{"formula": "InAl2As2Sb", "sg": "P3m1", "xc": "PBEsol", "formation energy per atom [eV per atom]": -0.21}
{"formula": "Al6As2PSb3", "sg": "Pmm2", "xc": "PBEsol", "formation energy per atom [eV per atom]": -0.26}
{"formula": "high-temperature clinoenstatite (MgSiO3)", "sg": "C2/c", "xc": "LDA", "remark": "doubtful: it includes the strain energy of another functional's geometry", "formation energy per atom [eV per atom]": -3.18, "experiment": "MgSiO3 (enstatite, Pbca): formation enthalpy -1545.6 kJ/mol (298.15 K)"}
{"formula": "SnGe2N4", "sg": "Pm", "xc": "PET-MAD-S 1.6 (machine-learned potential)", "formation energy per atom [eV per atom]": 0.02}
{"formula": "Y2In2AlGa3O12", "sg": "R3", "xc": "r2SCAN", "remark": "doubtful: it includes the strain energy of another functional's geometry", "formation energy per atom [eV per atom]": -2.52}
{"formula": "YInTe2Cl2", "sg": "Pc", "xc": "PBE+D3(BJ)", "formation energy per atom [eV per atom]": -1.26}
{"formula": "Bi5SbTe9", "sg": "Cm", "xc": "LDA", "formation energy per atom [eV per atom]": -0.19}
{"formula": "CoNiSi4", "sg": "C2/m", "xc": "SevenNet-0 (machine-learned potential)", "formation energy per atom [eV per atom]": -0.44}
{"formula": "CsRbCaZnBr6", "sg": "F-43m", "xc": "PET-MAD-S 1.6 (machine-learned potential)", "formation energy per atom [eV per atom]": -1.92}
{"formula": "TaVN2", "sg": "P-6m2", "xc": "PBEsol", "remark": "doubtful: it includes the strain energy of another functional's geometry", "formation energy per atom [eV per atom]": -1.52}
{"formula": "4H-SnS2", "sg": "P63mc", "xc": "MACE-MPA-0 (machine-learned potential)", "remark": "doubtful: it includes the strain energy of another functional's geometry", "formation energy per atom [eV per atom]": -0.38, "experiment": "SnS2 (trigonal, P-3m1): formation enthalpy -168 kJ/mol"}
{"formula": "ordered SrTi0.5Zr0.5O3", "sg": "P4/mcc", "xc": "PBEsol", "formation energy per atom [eV per atom]": -3.32}